Calculated properties

With LDA, we obtain for m-Hf<sub>0.5</sub>Zr<sub>0.5</sub>O<sub>2</sub> (space group P21/c) with substitutional La at 6.25% of cation sites and Cl at 3.12% of anion sites (stress-free, one quasi-random Hf15Zr15La2O62Cl2 cell) (remark: not checked against measurements) an energy relative to the polar Pca21 phase of -39.1 meV per formula unit.